First-principles data

Compound; Symmetry; System; Functional; Remark; ΔE relative to the Pmm2 ordered structure (0% unlike pairs) [meV/atom]
GaAlPt2NiTi; Pmm2, No. 25; Pmm2 ordering, 100% unlike pairs; r2SCAN+rVV10; doubtful: it includes the strain energy of another functional's geometry; -6.573